Computed values

Crystal	Symmetry	Case	Method	Remark	Result
a-Ga-Zn-O (cation ratio Ga:Zn = 1:5)	-	Zn atom (bonded to 4 O; 3.63 Å from the defect) at an O vacancy holding two H (charge 0; as two H on metals; the missing O was bonded to 2 Ga and 1 Zn; nearest metals Ga at 1.7 Å, Zn at 1.9 Å, Ga at 2.9 Å, Zn at 3.4 Å and Zn at 3.6 Å)	LAK on r2SCAN geometries	such values missed their lab check; a learned potential made the glass; includes a lasting rearrangement of the glass	C_Q (e²qQ/h) of ⁶⁷Zn 36.1 MHz
CH3CH2CH/Pt(111)	-	-	optB88-vdW//rev-vdW-DF2	the same calculation in rev-vdW-DF2 missed its lab check	formation energy ΔEf with respect to gaseous CH4 and H2 1.65 eV
clean Ru(0001)	-	tricarbonyl(cycloheptatriene)molybdenum adsorbed, in-plane cell area 1.01 nm²	optB88-vdW//r2SCAN+rVV10	not checked against measurements; the adsorbed molecule has a nearly broken bond	energy change on adsorption of the intact molecule (negative if bound) -4.13 eV
gas-phase reaction Ir(EtCp)(chd) + NH3 → Ir(NH2)(chd) + EtCpH	-	chd: 1,3-cyclohexadiene	ωB97M-V//PBE0-D3(BJ)	not checked against measurements; the saddle lies below the separated products; the barrier from the reactants' complex may be much higher	single-step enthalpy barrier at 298 K from separated reactants 178.4 kJ mol⁻¹; ΔG^‡ at 298 K, 1 bar for one step, referenced to isolated reactants 224 kJ mol⁻¹; ΔG^‡ at 500 K, 1 bar for one step, referenced to isolated reactants 256 kJ mol⁻¹; ΔG^‡ at 700 K, 1 bar for one step, referenced to isolated reactants 288 kJ mol⁻¹
Rh2Si	Pnma	(101) surface, outer planes as cut: Rh/Rh/Si/Rh at depths of 0.0/0.8/1.2/1.4 Å, axes: 5.5 × 3.9 × 7.4 Å	RPBE//rev-vdW-DF2	not checked against measurements	surface energy γ (at mid-range chemical potentials) 2.02 J/m²
ZrO2 (amorphous) contacted on both sides by TiN(001)	-	Ti atom (bonded to 5 N at 2.04 to 2.14 Å; in the electrode's outer plane) in a stack	PBEsol ΔSCF on r2SCAN geometries	atoms' shifts narrowly missed their lab check; one small model of the interface; the stack has a lower, rebuilt form	binding energy of the titanium 2p3/2 core level from the Fermi energy, calibrated using one experimental line 455.42 eV; EB(Ti 2p) − mean EB(Ti 2p, electrode interior) -0.15 eV; initial-state contribution to the Ti 2p core-level shift relative to the mean line inside the electrode -0.21 eV; screening part of the Ti 2p XPS chemical shift, measured from the mean peak position inside the electrode 0.06 eV
the reaction H2O* + O* → 2 OH* on Mo/N-terminated β-Mo2N(001)	-	-	rev-vdW-DF2	this method missed its lab check; no saddle, as the path falls straight to the products; the top lies below the separated reactants or products	Ea along the proposed path (from separately adsorbed reactants) -0.33 eV
SiH2OC(CF3)(CHC(CF3)(O)) adsorbed on Ir(211)	-	-	rev-vdW-DF2	a pose with a barely broken bond is lower; some starts fell apart, so it may be short-lived	minimum adsorbate–surface O–Ir distance 2.05 Å; minimum adsorbate–surface C–Ir distance 2.15 Å; minimum adsorbate–surface Si–Ir distance 2.38 Å; d_max(O-C) within the adsorbate 1.36 Å; d_max(C-C) within the adsorbate 1.53 Å; internal O-Si bond length of the adsorbate 1.70 Å
Cl on O's site in amorphous In-Ga-Zn oxide (In:Ga:Zn = 1:3:2)	-	at an O site originally bonded to Ga at 1.79 Å, Zn at 1.94 Å, Zn at 2.10 Å, In at 2.41 Å, Fermi level at the conduction band minimum, against ½Cl2 and ½O2	r²SCAN	a learned potential made the glass; not checked against measurements; one site in one model	E_form, charge state +1 2.23 eV
baddeleyite (ZrO2)	-	defect pair of an oxygen vacancy defect and an oxygen vacancy defect, charge +1, spin 1/2, on the O site with 4 Zr at a mean 2.21 Å and the O site with 3 Zr at a mean 2.09 Å, about C1 symmetry, nucleus: O with 4 Zr at 2.14 to 2.30 Å, 6.09 Å from the atom with the most spin	r2SCAN on HSE06 geometries	in a test radical the isotropic part was over 25% off the all-electron value	Fermi contact hyperfine coupling a_iso of ¹⁷O -13.2 MHz; axial component of the ¹⁷O hyperfine tensor, (A∥ − A_iso)/2 -1.46 MHz
BaMgGe	P4/nmm	r2SCAN structure	PBEsol + Boltzmann transport with a constant mean free path	the same calculation in r2SCAN missed its lab check; the mean Hall coefficient's sign depends on the scattering that is assumed; so anisotropic that a polycrystal's value can lie far from the mean	apparent charge-carrier density from the modulus of the mean Hall constant at 295 K 1.13 ×10²² cm⁻³; ratio of Hall mobility to mean free path (in nm) at 295 K 0.466 cm²/Vs
an extra Mo atom in amorphous Pd80Si20	-	relaxed from the largest voids, mean over sites	RPBE on r2SCAN geometries	not checked against measurements; a learned potential made the glass; the electronic state varies in some hops	E_sol(TS) of the lowest-barrier hop, ref. bulk Mo 2.23 eV
NF3 adsorbed on bare C54-TiSi2(001)	-	coverage 0.64 per nm², intact	r2SCAN+rVV10	the thin slab distorts; the surface is metastable, as it has a lower form; at best metastable, as a reacted form is lower in r2SCAN+rVV10	shortest N-Ti bond length between adsorbate and surface 2.37 Å; largest-magnitude change in F-N bond length on adsorption (signed) 0.015 Å
gas-phase reaction Si(CH3)3(OCH3) + SiF(OH)(OSiH3)2 → Si(CH3)3(OSiF(OSiH3)2) + CH3OH	-	second reactant: a molecular model of a silanol beside a fluoride; surface modeled: silica	transition-state theory with Eckart tunneling on ωB97M-V//ωB97X-D3(BJ)	not checked against measurements	log10 of the fraction of collisions leading to reaction at 100 °C (high-pressure limit) -20.6; log10 of the fraction of collisions leading to reaction at 200 °C (high-pressure limit) -18.0; log10 of the fraction of collisions leading to reaction at 300 °C (high-pressure limit) -16.3; log10 of the fraction of collisions leading to reaction at 400 °C (high-pressure limit) -15.1
gaseous CoCp(CO)(N2)⁺	-	doublet, cation of: carbonyl(cyclopentadienyl)(dinitrogen)cobalt	r2SCAN-D4//ωB97X-D3(BJ)	-	electronic energy difference E(quartet) − E(doublet) 1.01 eV
the gas-phase abstraction WCl6 + H → WCl5 + HCl	-	-	transition-state theory with Eckart tunneling on ωB97M-V//ωB97X-D3(BJ)	not checked against measurements; a lower saddle may exist; strong spin-orbit coupling is left out	log₁₀ of the rate coefficient in cm³ molecule⁻¹ s⁻¹ at 100 °C in the high-pressure limit -10.9; log₁₀ of the rate coefficient in cm³ molecule⁻¹ s⁻¹ at 200 °C in the high-pressure limit -10.5; log₁₀ of the rate coefficient in cm³ molecule⁻¹ s⁻¹ at 300 °C in the high-pressure limit -10.3; log₁₀ of the rate coefficient in cm³ molecule⁻¹ s⁻¹ at 400 °C in the high-pressure limit -10.1
rhombohedral Al2O3	#167	corundum lattice, sheared along [2-1-10] on the (0001) plane, remaining stresses kept at zero	r²SCAN	-	deformation energy (19.2% strain in shear) 121.7 meV/atom; deformation energy (21% strain in shear) 125.1 meV/atom
AlMe3 adsorbed on bare β-Si3N4(0001)	-	intact molecule, surface coverage 0.67 nm^-2	RPA+rSE@PBEsol//r2SCAN+rVV10	not checked against measurements; counts from the monomer, though the vapour can be largely dimers; the surface is metastable, as it has a lower form; at best metastable, as a reacted form is lower in r2SCAN+rVV10	ΔE_ads (negative means binding) -2.63 eV
trigonal Ta2N	#164	randomly distributed substitutional Cl on N sites, 12.1 defects per 100 lattice sites, i.e. 36% of the N sublattice, static lattice, directionally averaged	PBEsol + Kubo-Greenwood	not checked against measurements; the lattice partly rebuilt itself on relaxing; a cell changed shape, which a film might not allow; not fully relaxed	residual resistivity ρ0 158 micro-ohm cm; residual resistivity per unit defect concentration 13 μΩ cm per % of sites
bare W(110) against amorphous Si3N4 having 4.3 NH2 and 4.3 NH sites per nm²	-	initial uptake of bis(tert-butylimido)bis(dimethylamido)molybdenum after the inhibitor (dimethylamino)trimethylsilane (100 Pa; a full layer wherever it stays), precursor pressure of 10 Pa	transition-state theory on optB88-vdW//r2SCAN+rVV10 (no better than guessing on published processes)	r2SCAN+rVV10 missed its lab check on sticking probabilities; first steps on ideal surfaces, not a film's selectivity; one patch of a glass that a learned potential made; the slab has a lower form; this approach missed its lab check on selectivity; uptake on W(110) may be too low	log10 of the uptake rate ratio of W(110) to Si3N4 at 150 °C -22.7; log10 of the uptake rate ratio of W(110) to Si3N4 at 250 °C -18.7
neutral Cl atom interacting with a neutral Ru atom in vacuum	-	collision: head-on, energy: CM frame, electronic state: lowest found	scalar-relativistic r2SCAN	not checked against measurements	turning-point distance for a collision energy of 1000 eV 0.553 Å; turning-point distance for a collision energy of 3000 eV 0.379 Å
CHCHC(CHC)CHC/Co(0001)	-	-	rev-vdW-DF2	this method missed its lab check	formation energy ΔEf with respect to gaseous CH4 and H2 7.70 eV
surface decomposition of AlH(CH3)2Br* to Al(CH3)2Br* + H* on the Al termination of Al3Ta(110)	-	-	optB88-vdW//rev-vdW-DF2	the same calculation in rev-vdW-DF2 missed its lab check	activation energy from the adsorbed reactant 0.55 eV
otherwise hydrogen-terminated Ge(110) surface	-	reaction Ge2H6(g) → Ge2H5* + H* (dissociative adsorption) at two bonded surface atoms (bare Ge and bare Ge), in-plane supercell area 1.36 nm²	RPBE//r2SCAN+rVV10	not checked against measurements	adsorption energy before reaction, E(adsorbed) − E(separated) 0.21 eV; reaction energy relative to the separated reactants -0.82 eV
Br-substituted, OH-terminated amorphous InGaZnO4 (rearranged, 6.9 OH nm⁻² replaced)	-	removal of one surface atom as GaBr3(g), 1.16 nm² slab cell	HSE06//r2SCAN+rVV10	not checked against measurements; a rebuilt layer, which a real surface needn't reach; an upper bound; one patch of a glass that a learned potential made	lowest removal energy found among the sites, with any ligands supplied by the surface 2.25 eV
In-Ga-Zn oxide (amorphous, 10:1:1 metal atomic ratio)	-	O atom (of a hydroxyl; neighbours In at 2.08 Å (which has 5 O), In at 2.13 Å (6 O); H at 0.970 Å; 0.97 Å from the defect) at interstitial H (charge +1; as a hydroxyl; nearest metals In at 2.5 Å, In at 2.7 Å, Ga at 2.7 Å, In at 2.8 Å and In at 2.9 Å)	HSE06 on r2SCAN geometries	such values missed their lab check; a learned potential made the glass; includes a lasting rearrangement of the glass	¹⁷O quadrupolar coupling constant C_Q -5.69 MHz; asymmetry parameter of the nuclear quadrupole interaction 0.84
the 180° domain wall on (010) in polar orthorhombic (Pca21) Hf0.5Zr0.5O2	-	with the tetragonal pattern kept and the polar layers shifted by half a cell, cations ordered in planes that alternate along c, at -2% biaxial strain across the polar axis	r2SCAN+rVV10	not checked against measurements	calculated electronic band gap (of a single domain, on the supercell's k-mesh) 4.52 eV; calculated electronic band gap (with the walls, on the supercell's k-mesh) 4.46 eV; VBM shift relative to a single domain 0.07 eV; conduction band edge energy referenced to the single-domain conduction band edge 0.01 eV
adsorbate-free Ge(001)-(2×1)	-	reaction Si2H6(g) → Si2H5* + H* (dissociative adsorption; Si2H5 goes to the Ge atom and H to the Si atom) at the two atoms of one dimer (bare Ge and bare Si), in-plane supercell area 2.56 nm²	transition-state theory on rev-vdW-DF2//r2SCAN+rVV10	r2SCAN+rVV10 missed its lab check on barriers	base-10 logarithm of the per-site rate (s⁻¹, per free site) of barrier crossing from the gas at 1 Torr and 300 °C 1.8; base-10 logarithm of the per-site rate (s⁻¹, per free site) of barrier crossing from the gas at 1 Torr and 400 °C 1.8; base-10 logarithm of the per-site rate (s⁻¹, per free site) of barrier crossing from the gas at 1 Torr and 500 °C 1.8; log10 k_ads→TS (k in s⁻¹) at 300 °C 8.7; log10 k_ads→TS (k in s⁻¹) at 400 °C 9.2; log10 k_ads→TS (k in s⁻¹) at 500 °C 9.6
GaAs (space group F-43m) doped with S to 1.4×10²¹ cm⁻³ (6.25% substitution of As)	-	periodically doped with neutral impurities, r2SCAN cell parameters from before doping, excluding SOC	HSE06 on r2SCAN geometries	not checked against measurements; the Fermi level is uncertain; the sampled k-points may miss some valleys	Fermi level relative to the conduction band minimum 0.950 eV
HBr on mono-Cl-terminated Si(100)-(2×1), both dimer atoms carrying one Cl each	-	intact molecule, surface coverage 0.85 nm^-2	r2SCAN+rVV10	-	E_def(surface) 0.00 eV; distortion energy of the adsorbate, E_dist,ads 0.00 eV; E_int between the deformed adsorbate and surface -0.17 eV; ΔEc,nl on adsorption (nonlocal dispersion term) -0.09 eV; ΔZPE of adsorption 0.01 eV; top harmonic vibrational wavenumber of the adsorbate 2613 cm-1
perovskite modification of SrTiO3	-	(001) film at +0.5% biaxial strain, space group Ima2, pseudocubic axes a ≤ b, single domain at 0 K and fixed strain	PBEsol	the same calculation in r2SCAN+rVV10 missed its lab check; a very soft mode makes the permittivity uncertain normal to the film; the cell is polar, so this may be a frozen ferroelectric's response; its symmetry isn't settled; omits the quantum motion that keeps real SrTiO3 non-polar	mean static dielectric constant ε0 455; static relative permittivity along the film normal 880; static dielectric constant along a 245; static permittivity εb 245; static permittivity parallel to the c axis 880
amorphous In-Zn oxide (In:Zn = 5:1)	-	O atom (bonded to 3 In and 1 Zn; 2.93 Å from the defect) at an O vacancy holding one H (charge +1; as H on metal; the missing O was bonded to 3 In; nearest metals In at 2.1 Å, In at 2.3 Å, In at 2.5 Å, In at 3.1 Å and In at 3.2 Å)	LAK on r2SCAN geometries	such values missed their lab check; a learned potential made the glass	¹⁷O quadrupolar coupling constant C_Q 3.73 MHz